First-principles data

HISS predicts that O vacancy close to the Si(001)/SiO2 interface (3.1 Å into the amorphous SiO2 from interface 2, at a site bonded to 2 Si) (remark: one site in one model; one charge is only metastable; the carrier is trapped on other atoms nearby; its rebonding leaves an atom further out short of a bond; the defect moves or rebonds away from this site; the same calculation in HSE06 missed its lab check) has an Et − Ev (+1/0), Si of -1.02 eV.

r2SCAN meta-GGA predicts that V_N + H near the Si2N2O/Si(001) interface (0.2 Å into the Si from interface 1) (remark: one site in one model; one charge is only metastable; the passivant doesn't stay bonded at the defect; includes a wider rearrangement of the stack; its depth differs with its charge; the same calculation in HSE06 missed its lab check) has an Et − Ev (+2/+1), Si of -0.23 eV.